First-principles data

Crystal & Space group & Theory & Result \\
\hline
rhombohedral K$_2$SnTeO$_6$ & R3 & r2SCAN meta-GGA & E$_g$ (r2SCAN, no SOC) 3.33 eV \\
Lu3Co11B4 & P6/mmm & r2SCAN meta-GGA & electric field gradient V$_{zz}$ at B -0.34 ×10²¹ V/m²; EFG asymmetry parameter η at the B site 0.00; modulus of the boron nuclear quadrupole coupling e²Qq/h 0.336 MHz; highest nuclear quadrupole resonance frequency of boron 0.168 MHz \\
tetragonal CrFeAl & I4mm & r2SCAN meta-GGA & wavelength of the dip in reflectivity 720 nm; reflectivity at the bottom of the spectral dip 51 % \\
orthorhombic BiHfZrO$_6$ & Cmm2 & r2SCAN meta-GGA & elastic shear modulus 80.8 GPa; E 212 GPa; Poisson's ratio 0.31; mass per unit volume 7.84 g cm⁻³; bulk modulus B 183 GPa; A^U 2.2 \\
Na2Co(CO3)(SO4) & P21 & r2SCAN+U shifted to the HSE06 gap & photon energy hν at the 1 per micron onset of direct absorption 5.12 eV; calculated E$_{onset}$ − E$_g$ 0.57 eV; photon energy hν at the 10 per micron onset of direct absorption 6.05 eV; optical absorption coefficient for vertical transitions at a wavelength of 589 nm 0.00 per μm; photovoltaic efficiency limit of a 0.5 μm film from direct optical transitions 0.0 % \\
orthorhombic K$_5$MnCl$_8$ & Cmmm & r2SCAN+U+rVV10 & formation enthalpy -1.94 eV per atom \\
hexagonal Tb$_3$FeGaS$_7$ & P6$_3$ & r2SCAN meta-GGA & electric field gradient V$_{zz}$ at Fe 15.4 ×10²¹ V/m²; EFG asymmetry parameter η at the Fe site 0.09; electric field gradient V$_{zz}$ at Ga -0.36 ×10²¹ V/m²; EFG asymmetry parameter η at the Ga site 0.56; modulus of the gallium nuclear quadrupole coupling e²Qq/h 1.47 MHz; highest nuclear quadrupole resonance frequency of gallium 0.775 MHz \\
triclinic Mn$_3$Fe$_4$V$_6$O$_{24}$ & P$\bar{1}$ & HSE06 hybrid DFT & calculated E$_g$ 2.29 eV \\